Simulation summary

We ran r²SCAN+rVV10 on pyridine adsorbed on bare monoclinic HfO2(-111) (adsorbed without dissociation, 0.76/nm²) and found that its minimum N-Hf distance between adsorbate N and surface Hf is 2.37 Å.
We ran DFT (LDA) on polar orthorhombic (Pca21) ZrO2 with Sc on 6.25% of the cation sites and compensating vacancies on 1.56% of the O sites ((111) film at -3% biaxial strain, one quasi-random Zr30Sc2O63 cell) (remark: not checked against measurements) and found that its ⟨ε^S⟩, static relative permittivity is 24.4, its low-frequency dielectric constant along the growth direction at constant strain is 24.7, its average ion-clamped dielectric constant ε<sub>∞</sub> is 5.46, its ε<sub>a</sub> at fixed strain (static, long axis) is 19.9, its static relative permittivity ε<sub>r</sub> along the b axis at constant strain is 24.1 and its κ along the polar axis c (static, fixed strain) is 29.2.
We ran transition-state theory on r²SCAN+rVV10 on the reaction N-H* + Ru(tmm)(CO)3 → N-Ru(CO)3(tmm·H)* (Ru(tmm)(CO)3 = tricarbonyl(trimethylenemethane)ruthenium) at a full inhibitor layer of hexafluoroacetylacetone (enol) (bound by Hhfac + NH2* → C5HO2F6* + NH3; 1.7 per nm²) on a-Si<sub>3</sub>N<sub>4</sub> with 4.3 NH<sub>2</sub>/nm² and 4.3 NH/nm² (at a gas pressure of 10 Pa, in a 1.16 nm² simulation cell) (remark: not checked against measurements; from a constrained structure, not a true saddle; its edge-sharing tetrahedra may be unusually reactive; one patch of a glass that a learned potential made; the product can fall back, so it assumes a further step that takes 1 s; the slab has a lower form; with estimated vibrations) and found that its lg(r<sub>net</sub> / s⁻¹) per site, competing pathways excluded, T = 150 °C is -28.4, its lg(r<sub>net</sub> / s⁻¹) per site, competing pathways excluded, T = 250 °C is -23.4 and its lg(r<sub>net</sub> / s⁻¹) per site, competing pathways excluded, T = 350 °C is -21.5.
We ran DFT-HSE06 on Mg<sub>i</sub> in zinc blende GaP (net charge +2 e) and found that its Mg–P interatomic distance (4 closest P neighbours) is 2.43 Å, its Mg–P bond-stretching force constant (4 nearest P neighbours) is 5.3 eV/Å², its Mg–Ga interatomic distance (6 closest Ga neighbours) is 2.85 Å and its Mg–Ga bond-stretching force constant (6 nearest Ga neighbours) is 2.3 eV/Å².
When the bond scission of adsorbed Rh(CH<sub>2</sub>CHCH<sub>2</sub>)<sub>3</sub> that gives Rh(CH<sub>2</sub>CHCH<sub>2</sub>)<sub>2</sub>(CH<sub>2</sub>CHCH)* and H* on rhodium (111) is calculated with optB88-vdW//rev-vdW-DF2 (remark: the same calculation in rev-vdW-DF2 missed its lab check; it probably has a faster way to split), the activation energy (E<sub>a</sub>) relative to the adsorbed reactant state is 0.73 eV and the E<sub>TS</sub> relative to the gas-phase reactant is -0.60 eV.
When a neutral K atom interacting with a neutral Re atom in vacuum (lowest-energy state found, separate α and β spatial orbitals) is calculated with scalar-relativistic r²SCAN, the ⟨S²⟩ at 0.7 Å is 0.00, the ⟨S²⟩ at 0.8 Å is 0.00, the ⟨S²⟩ at 0.9 Å is 2.01, the ⟨S²⟩ at 1 Å is 2.01, the ⟨S²⟩ at 1.1 Å is 2.01 and the ⟨S²⟩ at 1.2 Å is 2.01.
When a freestanding 1.36-nm-thick (110)-oriented thin film of tetragonal MoSi<sub>2</sub> (space group No. 139) (thickness of 6 atomic planes) is calculated with RPBE on rescaled r²SCAN geometries (remark: not checked against measurements), the formation energy per atom relative to the parent bulk crystal at 0 K is 0.253 eV atom⁻¹ and the energy relative to bulk, normalised to the nominal surface area (T = 0 K) is 2.02 J m⁻².
When H solute at the Σ9 (221)[1-10] STGB in bcc Mo (solute coverage of 1.12 nm⁻²) is calculated with DFT-r2SCAN (remark: this method missed its lab check), the lowest segregation energy E<sub>seg</sub>,min with respect to the most stable solute site in bulk Mo (negative if bound) is -0.89 eV.
We ran r²SCAN-D4//PBE0-D3(BJ) on the gas-phase reaction SiH2Br2 + NH3 → SiHBr2(NH2) + H2 and found that its ΔH_298K for the reaction is -59.4 kJ mol⁻¹.
When cleavage of the RuF2Cl–F bond in gas-phase RuF3Cl is calculated with PBE0-D3(BJ)//ωB97X-D3(BJ) (remark: not checked against measurements; a ground state's spin is unsure), the 0 K bond dissociation energy is 3.13 eV.
When Y<sub>Ga</sub> in alpha-Ga<sub>2</sub>O<sub>3</sub> (at the chemical-potential limit giving the lowest formation energy, Δμ(Y) = -5.18 eV, Δμ(Ga) = -0.17 eV (elemental references)) is calculated with r²SCAN with HSE06 band edges + a polaron self-interaction correction (remark: not checked against measurements), the energy of formation for net charge +1 with the electron chemical potential at the VBM is 1.07 eV.
We ran DFT-r2SCAN on the Σ13 (431)/[-111] symmetric tilt CSL boundary in an fcc Au bicrystal (remark: not checked against measurements) and found that its work of separation of the perfect crystal along the grain boundary planes is 2.12 J m⁻².
We ran transition-state theory on r²SCAN+rVV10 on the reaction Si-N + H2 → Si-H + H-N of one molecule with one Si-N bond in non-crystalline SiCN hydrogenated to 39 at.% H (cell formula Si<sub>36</sub>N<sub>22</sub>C<sub>28</sub>H<sub>54</sub>) (local environment of one bond selected as typical: 1.73 Å long, 2 N and 2 C on the attacked Si, 1 H and 2 Si on the outgoing N, whose other bonds lie at 121° and 123° to it) (remark: not checked against measurements; the glass is a bond-switching model; may be several orders of magnitude too high; no tunnelling or back reaction) and found that its log10 of the reaction rate constant k in s⁻¹ at 25 °C, starting from the molecular precursor state beside the bond is -27.5 and its log10 of the rate in s⁻¹, normalized per bond, at the equilibrium gas loading for 1 bar and 25 °C is -32.2.
We ran LDA on r²SCAN+rVV10 geometries on w-MgS with a 180° domain wall on (11-20) ((11-20) armchair IDB, ε<sub>xx</sub> = ε<sub>yy</sub> = -3% with z ∥ c) (remark: not checked against measurements) and found that its wall energy is 134.4 mJ/m² and its domain-wall motion barrier per unit wall area is 142.8 mJ/m².
We ran PBEsol on r²SCAN geometries on amorphous GeSe with one added Cu atom (defect charge +1, ensemble average over cells) (remark: not checked against measurements; a learned potential made the glass) and found that its barrier for 10 Å migration out of its deepest site is 0.67 eV.
When aniline adsorbed on bare tetragonal W2N(001), of the β-Mo2N type (1.46 nm² cell) is calculated with rev-vdW-DF2//r²SCAN+rVV10 (remark: not checked against measurements; its electronic state is in doubt; the slab has a lower form), the energy of molecular adsorption, with negative values meaning bound is -3.05 eV.
We ran ωB97X-D3(BJ) on gaseous ZrBr⁻ (triplet, anion of: zirconium monobromide) and found that its Zr partial atomic charge (Hirshfeld) is -0.59 e, its Br partial atomic charge (Hirshfeld) is -0.41 e, its Hirshfeld spin population on the Zr atom is 1.95 and its Hirshfeld spin population on the Br atom is 0.05.
When P on Si's site next to interstitial N in 4H-SiC (space group P63mc) (4H polytype, charge 0, Cs symmetry, atom: the defect's N, with 1 C, 1 P and 1 Si as neighbours) is calculated with DFT-r2SCAN, the ω<sub>E</sub> (stiffest axis, all other atoms clamped) is 1192 cm-1, the middle principal Einstein frequency of the atom with the rest of the lattice held fixed is 706 cm-1 and the ν̃_E (softest axis, all other atoms fixed) is 289 cm-1.
When an O atom (bonded to 1 In and 2 Zn; 1.72 Å from the defect) at interstitial H (charge +1; as a hydroxyl; nearest metals In at 2.5 Å, In at 2.7 Å, In at 2.7 Å, Zn at 2.8 Å and Zn at 2.9 Å) in amorphous In-Zn oxide (In:Zn = 1:1) is calculated with LAK on r²SCAN geometries (remark: such values missed their lab check; a learned potential made the glass; includes a lasting rearrangement of the glass), the ¹⁷O quadrupolar coupling constant C_Q is -2.96 MHz.
We ran DFT (LDA) on Ge-doped polar orthorhombic Hf<sub>0.5</sub>Zr<sub>0.5</sub>O<sub>2</sub> (Pca2₁) with Ge on 3.12% of cation sites (zero pressure, single Zr<sub>16</sub>Hf<sub>15</sub>GeO<sub>64</sub> SQS realization, uniform (no nucleation or domain walls) switching via Pbcm with through-plane O displacement past the cations) (remark: the same calculation in r2SCAN+rVV10 missed its lab check; real films switch at far lower fields) and found that its intrinsic coercive field from the maximum slope of the switching path, forward is 15.8 MV/cm and its E<sub>c</sub> (intrinsic, max. path slope, backward) is 16.0 MV/cm.
When the reaction [S]* + SiH2I2 → I* + [S]SiH2I* at a full inhibitor layer of butanethiol (bound by BuSH → C4H9* + S* + ½ H2; 2.7 per nm²) on bare W(110) (1.48 nm² cell) is calculated with r²SCAN+rVV10, the net Bader charge of the reacting W atom at the TS is 0.14 e, the net Bader charge of the reacting S atom at the TS is -0.97 e, the net Bader charge of the reacting Si atom at the TS is 2.04 e and the net Bader charge of the reacting I atom at the TS is -0.27 e.
When I in place of one Si atom 0.3 Å below the Si-terminated C49-TiSi2(021) surface (axes a < c < b, I relaxes off the site) is calculated with RPBE on rescaled rev-vdW-DF2 geometries (remark: the same calculation in rev-vdW-DF2 missed its lab check on pure metals; the real surface would probably be partly covered by its own adatoms), the formation energy of substitutional I on the Si site relative to HI(g) − 1/2 H<sub>2</sub>(g) and Si(s) is -0.65 eV and the energy change on moving the impurity to this site from an equivalent site 5.1 Å below the surface is -4.34 eV.
When the reaction Hf(OtBu)4 → Hf(OtBu)3* + OtBu* (Hf(OtBu)4 = tetrakis(tert-butoxo)hafnium) at a full inhibitor layer of aniline (bound by aniline → C6H6N* + ½ H2; 1.9 per nm²) on clean Ru(0001) surface (A = 1.57 nm² per cell) is calculated with r²SCAN+rVV10, the net Bader charge of the reacting Ru atom at the TS is 0.19 e, the net Bader charge of the reacting Hf atom at the TS is 2.61 e and the net Bader charge of the reacting O atom at the TS is -1.15 e.
We ran PBE0-D3(BJ)/SMD//B3LYP-D4 on the aqueous cleavage of the Ge-N bond of Ge(OH)3-NHGeH3 (a cluster model of germanium oxynitride) by HF (associative attack at 1 molar etchant, with 3 more water molecules included explicitly) (remark: this method missed its lab check) and found that its maximum Gibbs energy rise from the reactants or any minimum to a later transition state at 25 °C is 38.2 kJ mol⁻¹ and its log10 of the reaction rate per bond in 1/s from the Eyring equation at 25 °C with 1 M etchant is 6.1.
We ran DD-r²SCAN on Sc<sub>Ti</sub> in anatase TiO<sub>2</sub> (most stable configuration of each charge state) (remark: not checked against measurements) and found that its V<sub>rel</sub> (q = -1, E<sub>F</sub> = VBM) is 6.4 Å3, its relaxation volume of the defect with charge -1, electron chemical potential at the CBM is 6.6 Å3, its gradient of formation energy against tensile biaxial strain, (001) plane, charge -1, p-type limit (E<sub>F</sub> at VBM) is -117 meV/% and its slope of defect formation energy vs. tensile strain, uniaxial stress along [100], charge -1, Fermi level at the valence band edge is -47 meV/%.
When the Ti-Cl pair (Ti on Cu's site and Cl on Cu's site) in Cu (space group Fm-3m) (108-site supercell) is calculated with PBEsol on rescaled r²SCAN geometries (remark: not checked against measurements; only an order of magnitude, with no vibrational entropy), the log10 of the equilibrium association constant K = [XY]/([X][Y]) in dilute solution at 100 °C (pair and free-solute concentrations per host atom) is 4.4 and the log10 of the equilibrium association constant K = [XY]/([X][Y]) in dilute solution at 400 °C (pair and free-solute concentrations per host atom) is 2.9.
We ran ωB97M-V//ωB97X-D3(BJ) on neutral loss of OH on electron ionization of gaseous As(OH)<sub>3</sub> (products: As(OH)<sub>2</sub>⁺ + OH + 2 e⁻) (remark: not checked against measurements) and found that its E<sub>th</sub> (thermochemical, 0 K) is 11.35 eV.
We ran harmonic transition-state theory on r²SCAN+rVV10//rev-vdW-DF2 on the reaction Zr(N(CH3)2)2* + H* → Zr(N(CH3)2)* + HN(CH3)2* on Si-terminated ZrSi2(021) (axes c < a < b) (remark: the same calculation in rev-vdW-DF2 missed its lab check on barriers; the saddle is only one stage's, and another may be higher; DFT didn't follow the whole path) and found that its log10 of the forward rate constant in s⁻¹ at 200 °C, per site at unit coverages is 0.8, its log10 of the forward rate constant in s⁻¹ at 300 °C, per site at unit coverages is 3.0, its log10 of the forward rate constant in s⁻¹ at 400 °C, per site at unit coverages is 4.6 and its base-10 logarithm of the per-site reverse rate constant in s⁻¹ at 300 °C and unit coverages is 8.0.
When an O atom (bonded to 4 Zn; 3.59 Å from the defect) at an O vacancy holding two H (charge +2; as one H on metal and a hydroxyl; the missing O was bonded to 1 In and 3 Zn; nearest metals Zn at 1.9 Å, Zn at 2.2 Å, In at 2.3 Å, Zn at 2.8 Å and Zn at 3.1 Å) in non-crystalline In-Zn oxide of metal composition In:Zn = 1:5 is calculated with DFT-r2SCAN (remark: not checked against measurements; a learned potential made the glass; without the cell's charged background, about 0.2 eV higher per unit of positive charge; with the core hole its sign may differ), the O 1s binding energy shift in the initial-state approximation, relative to the O mean in the pristine film is 0.24 eV and the initial-state chemical shift of the O 1s XPS binding energy from the same atom's defect-free value is 0.07 eV.
When As<sub>Ti</sub> in rhombohedral BaTiO<sub>3</sub> is calculated with DFT-HSE06, the distance between As and its nearest neighbor O in the +1 charge state is 1.71 Å, the displacement of As from the lattice site in charge state +1 is 0.23 Å, the distance between As and its nearest neighbor O in the -1 charge state is 1.83 Å and the displacement of As from the lattice site in charge state -1 is 0.34 Å.
When SiH<sub>4</sub> adsorbed on Ir(111) already carrying 7.8 F adatoms per square nanometre (in-plane cell area 1.03 nm²) is calculated with optB88-vdW//rev-vdW-DF2 (remark: the same calculation in rev-vdW-DF2 missed its lab check on clean surfaces; an adsorbed state may be short-lived; only a state on top of the layer, and a chemisorbed one may have been missed; it may split as it lands), the adsorbate binding energy (negative = attractive) is -0.22 eV.
We ran DFT-PBEsol on Be-substituted rutile TiO<sub>2</sub> (16-f.u. supercell, 1 Be_Ti, 1 oxygen vacancy) (lowest in energy of the arrangements tried, relaxed to σ<sub>ij</sub> = 0, P1 space group, indexed on the ideal rutile cell with a ≤ b) (remark: the same calculation in r2SCAN+rVV10 missed its lab check; the rutile cell is partly reconstructed; the rutile cell can't hold a distortion that may lower it; the cell is polar, so this may be a frozen ferroelectric's response; undoped rutile TiO2 comes out much too soft) and found that its ω<sub>soft</sub> (E ∥ a) is 70 cm-1, its b-axis soft-mode frequency is 70 cm-1, its c-axis soft-mode frequency is 63 cm-1, its soft-mode share of the a-axis lattice permittivity is 0.19, its b-axis soft-mode contribution normalized to the b-axis ionic dielectric constant is 0.22 and its fraction of the c-axis ionic permittivity due to the soft mode is 0.54.